According to DFT-LDA, Cd2Sn2PSb3 (#5) has a formation energy per atom of 0.00 eV/atom. At the GGA-PBEsol level, In3Ga2AsNSb3 (#1) shows a formation energy per atom of -0.06 eV/atom. At the r²SCAN level, Sn4S2OSe3Te2 (#6) (remark: doubtful: it includes the strain energy of another functional's geometry) shows a formation energy per atom of -0.40 eV/atom. According to optPBE-vdW, La2Zn4Ge2CN (#12) has a formation energy per atom of -0.36 eV/atom. According to rev-vdW-DF2, AlInB8P6Sb4 (#6) has a formation energy per atom of 0.10 eV/atom. According to r²SCAN, La2Sc3 (#166) has a formation energy per atom of 0.08 eV/atom. According to HSE, Ni3AgSn3 (#8) (remark: doubtful: it includes the strain energy of another functional's geometry) has a formation energy per atom of -0.11 eV/atom. According to r2SCAN+D3(BJ), ordered NbSe0.75S1.25 (#8) has a formation energy per atom of -1.14 eV/atom. At the r²SCAN level, Ta2MoPd (#123) shows a formation energy per atom of -0.20 eV/atom. According to GGA-PBEsol, Ti4VGa5 (#123) has a formation energy per atom of -0.46 eV/atom. At the DFT-LDA level, Ca3Ni2Ga4 (C2/m) (remark: doubtful: it includes the strain energy of another functional's geometry) shows a formation energy per atom of -0.47 eV/atom. According to rVV10, a freestanding sheet of LaTlI (#164) (1 layer) has a formation energy per atom of -1.02 eV/atom. According to HSE, Ag5Sn (#65) (remark: doubtful: it includes the strain energy of another functional's geometry) has a formation energy per atom of -0.01 eV/atom. At the r²SCAN level, Ni6ZnGa8 (#148) shows a formation energy per atom of -0.40 eV/atom. At the DFT-LDA level, Ti6In2N (#164) (remark: doubtful: it includes the strain energy of another functional's geometry) shows a formation energy per atom of -0.72 eV/atom. At the r2SCAN+rVV10+SOC level, a freestanding sheet of La2PbI2 (#166) (1 layer) shows a formation energy per atom of -1.51 eV/atom. According to HSE, Sn3SiSeO7 (#5) (remark: doubtful: it includes the strain energy of another functional's geometry) has a formation energy per atom of -1.41 eV/atom. At the TM level, MgAl2Se4 (#121) shows a formation energy per atom of -0.95 eV/atom. According to GGA-PBEsol, Cd5Hg7S10Se2 (#6) has a formation energy per atom of -0.35 eV/atom. According to DFT-LDA, Pd2AgSn (Fm-3m) (remark: doubtful: it includes the strain energy of another functional's geometry) has a formation energy per atom of -0.39 eV/atom. At the r²SCAN level, a freestanding sheet of MnSeF (#156) (1 layer) (remark: doubtful: it includes the strain energy of another functional's geometry) shows a formation energy per atom of -1.56 eV/atom. At the GGA-PBEsol level, K3Ag2F7 (#68) shows a formation energy per atom of -1.98 eV/atom. At the PET-MAD-S 1.6 (machine-learned potential) level, ZrPtSi (P63mc) shows a formation energy per atom of -1.15 eV/atom. At the MS1 level, ZrTiSeTe3 (#6) (remark: doubtful: it includes the strain energy of another functional's geometry) shows a formation energy per atom of -0.93 eV/atom. At the GGA-PBEsol level, Sc4Mn4Pb3Si (I4mm) shows a formation energy per atom of -0.18 eV/atom. At the r2SCAN+rVV10 level, Rb2TeBr4I2 (#87) shows a formation energy per atom of -1.31 eV/atom. At the r²SCAN level, Ba3Sr2SnS6 (#5) shows a formation energy per atom of -2.08 eV/atom. At the GGA-PBEsol level, NaBaAgSnS4 (I-4) shows a formation energy per atom of -1.01 eV/atom. At the HSE06+D3(BJ) level, Ge3As2P (#12) (remark: doubtful: it includes the strain energy of another functional's geometry) shows a formation energy per atom of -0.02 eV/atom. According to rVV10, a freestanding sheet of YCuMnTe3 (#63) (1 layer) has a formation energy per atom of -0.44 eV/atom. According to r²SCAN, K2HfH4F2 (Amm2) has a formation energy per atom of -1.53 eV/atom. According to GGA-PBEsol, Mn2HfZr2S8 (C2/m) has a formation energy per atom of -1.23 eV/atom.